Simulation summary

double perovskite OsCuBa2O6 (under biaxial strain of -1.5% in the (001) plane) was studied in r2SCAN, where its average DOS within approximately ±0.2 eV of the Fermi level equals 0.634 states/eV per atom, its spin polarization P close to the Fermi level equals 63.29 % and its highest spin moment of any atom equals 1.120 μB.
SrMnTeO6 (space group P312) was studied in r2SCAN, where its C33 equals 126.1 GPa, its C44 equals 44.91 GPa, its highest spin moment of any atom equals 2.636 μB, its Hill-averaged Poisson ratio equals 0.290, its aggregate compressional wave velocity VP equals 6.011 km/s and its speed of sound (shear waves, polycrystal) equals 3.269 km/s.
SnPb2MgTe4 (space group P2/m) was studied in MACE-MPA-0 (machine-learned potential), where its B0 equals 39 GPa.
Within HSE06, ScZrTaO6 (space group P42nm) (+1.5% shear strain between [001] and [110]) is found to have a calculated bandgap of 4.89 eV.
Within PET-OMat-S (machine-learned potential), NiCoTa2Si2 (space group R-3m) is found to have a B0 of 165 GPa.
Within PBEsol, D019 SnTi3 (uniaxial [0001] strain of -0.75%) is found to have a cell volume per atom of 17.3 A^3/atom.
Within PBEsol, Bi2Ba5OSe (space group P4/mmm) is found to have a calculated bandgap of 0.41 eV.
Fe2Sr2NaN3 (space group C2/c) (uniaxial [100] strain of -3%) was studied in PBEsol (remark: doubtful: the gap is so narrow that the bands may be inverted), where its average electron effective mass equals 2.66 m_e.
Within r2SCAN, PbIrBa (space group P4/nmm) (under an applied pressure of 4 GPa) is found to have a power reflection coefficient at 589 nm of 51.50 %, a n(589 nm) of 2.913, an extinction coefficient at 589 nm of 2.952, a n(193 nm) of 1.802 and an extinction coefficient at 193 nm of 2.032.
AgCo2Ti2 (space group P4/mbm) was studied in r2SCAN, where its E_form equals -0.15 eV per atom.
Nb7Ge (space group I4/mmm) was studied in PET-OMat-S (machine-learned potential), where its B0 equals 156 GPa.
V2PdCu (space group P4/mmm) (+1.5% shear strain between [001] and [110]) was studied in AM05, where its average DOS within approximately ±0.2 eV of the Fermi level equals 0.987 states/eV per atom, its avg. Fermi velocity vF equals 3.119 10⁵ m/s, its E(ε) − E(0) equals 1.136 meV atom⁻¹ and its shear stress τ equals 1.877 GPa.
Within r2SCAN, La2CrAlO6 (space group P4/mmm) (remark: not the ground state) is found to have a Debye temperature from elastic wave velocities of 654.4 K.
Within r2SCAN, AgPtBa4 (space group C2/m) is found to have an E_form of -0.43 eV per atom.
In4NSb3 (space group P3m1) was studied in AM05, where its calculated bandgap equals 0.00 eV.
TlSe-type thallium indium telluride (-3% biaxial strain in (100), no Poisson relaxation) was studied in LDA, where its calculated minimum direct band gap equals 0.395 eV.
SbInPAs (space group R3m) (under an applied pressure of 4 GPa) was studied in OFR2, where its average DOS within approximately ±0.2 eV of the Fermi level equals 0.217 states/eV per atom and its avg. Fermi velocity vF equals 5.445 10⁵ m/s.
Ni3Ru4Rh (space group P2/m) was studied in HSE06, where its E_form equals 0.26 eV per atom.
Within PBEsol, Ba2RuNbO6 (space group I4/mmm) is found to have an average DOS within approximately ±0.4 eV of the Fermi level of 0.345 states/eV per atom, a spin polarization P close to the Fermi level of -41.76 % and a highest spin moment of any atom of 0.583 μB.
Within PBEsol, Cu2IrBa (space group R-3m) (remark: without LO-TO splitting) is found to have a highest-frequency Γ mode without LO–TO splitting of 230 cm-1.
W3Zr3C5 (space group Cm) (under biaxial strain of -2% in the (001) plane) was studied in rev-vdW-DF2, where its average DOS within approximately ±0.4 eV of the Fermi level equals 0.364 states/eV per atom, its E(ε) − E(0) equals 14.54 meV atom⁻¹ and its average in-plane normal stress (+ tensile, − compressive) equals -9.503 GPa.
Within PBEsol, MnZrGe (space group I4/mmm) is found to have a net spin moment of 0.56 Bohr magnetons per atom.
Within BLYP, CuIn5Se6S2 (space group R3m) is found to have an average DOS within approximately ±0.4 eV of the Fermi level of 0.277 states/eV per atom.
Ni4Au5Pd (space group Cmmm) was studied in r2SCAN, where its mass density equals 15.17 g/cm^3, its average nearest-neighbour interatomic distance equals 2.641 Å, its unit cell dimension a equals 3.957 Å, its unit-cell edge length c equals 3.959 Å and its average nearest-neighbor distance at the 12-coordinate Ni site equals 2.697 Å.
willemite-type zinc orthogermanate (uniaxial [0001] strain of -2%) was studied in PBEsol, where its E(ε) − E(0) equals 2.732 meV atom⁻¹ and its uniaxial stress σ (positive in tension) equals -3.273 GPa.
Within MACE-MPA-0 (machine-learned potential), SnO2 (tin(IV) oxide) (space group I4/m) (shear strain of +2.25% between the [100] and [001] directions) is found to have an E(ε) − E(0) of 1.237 meV atom⁻¹ and a shear stress τ of 1.129 GPa.
Within r2SCAN, ordered In0.5Ga0.25Al0.25P (space group R3m) (under biaxial strain of +1.6% in the (0001) plane) is found to have a unit cell dimension a of 4.078 Å, a unit-cell edge length c of 39.21 Å, a mass density of 3.972 g/cm^3, an average nearest-neighbour interatomic distance of 2.437 Å, a shortest Al–neighbor distance in the first coordination shell of 2.355 Å and a largest Al–ligand distance in the first coordination shell of 2.456 Å.
Within HSE06+D3, C4OS5 (space group Pc) (under an applied pressure of 2 GPa) is found to have a calculated bandgap of 2.20 eV.
Hf3C2Sb (space group P63/mmc) (under biaxial strain of -1.5% in the (0001) plane) was studied in PBEsol, where its average DOS within approximately ±0.4 eV of the Fermi level equals 0.311 states/eV per atom, its E(ε) − E(0) equals 7.871 meV atom⁻¹ and its average in-plane normal stress (+ tensile, − compressive) equals -5.477 GPa.
In4AuLiCa2 (space group Amm2) was studied in PET-OMat-S (machine-learned potential), where its lowest zone-center optical phonon frequency (negative if imaginary) equals 52.39 cm-1.
Within r2SCAN, Ga4PBi3 (space group P-43m) (on the lattice of Ga4AsBi3) is found to have a power reflection coefficient at 589 nm of 38.49 %, a n(589 nm) of 3.652, an extinction coefficient at 589 nm of 1.452, a n(193 nm) of 0.903 and an extinction coefficient at 193 nm of 2.193.
Within RPA@r²SCAN, SrHOCl (space group P63mc) is found to have an E_form of -2.35 eV per atom.